DFT results

Within hybrid DFT (HSE06), ordered Mg₀.₁₂₅Zn₀.₈₇₅O (P3m1, #156) (-1.5% biaxial strain parallel to (0001)) is found to have a calculated smallest direct gap of 2.809 eV. ZnLuNO (Pmma) was studied in DFT (PBEsol), where its calculated smallest direct gap equals 1.050 eV. ordered Mg₀.₅Zn₀.₅S (P3m1, #156) (+1.2% biaxial strain parallel to (0001)) was studied in r2SCAN+D4, where its calculated smallest direct gap equals 2.958 eV. Ga₂Al₂BN₅ (Imm2, #44) was studied in DD-RSH-CAM, where its calculated smallest direct gap equals 5.187 eV. copper tantalum selenide (Cu₃TaSe₄) (P4̄3m, #215) was studied in hybrid DFT (HSE06), where its calculated smallest direct gap equals 1.770 eV. AgAlSiTe4 (I-4) was studied in DSH, where its calculated smallest direct gap equals 2.472 eV. Within HSE06+D3(BJ), HfTi2S6 (P-31m) (-1.5% biaxial strain in the (0001) plane, other dimensions held) is found to have a calculated smallest direct gap of 1.484 eV, an energy relative to the unstrained cell of 5.469 meV/atom and a mean in-plane stress, positive in tension of -3.170 GPa. KLuO₂ (P6₃/mmc, #194) (constrained to the KYO₂ lattice) was studied in PBE0, where its calculated smallest direct gap equals 5.764 eV.